DFT results

formula; system; method; remark; electronic adsorption energy ΔE_ads, exothermic negative [eV]
BCl₃/a-Si₃N₄ (4.3 NH₂ nm⁻², 4.3 NH nm⁻²); coverage 0.86 per nm², intact; rev-vdW-DF2//r2SCAN+rVV10; "not checked against measurements; one small patch, and a learned potential made the glass; the surface is metastable, as it has a lower form"; -1.68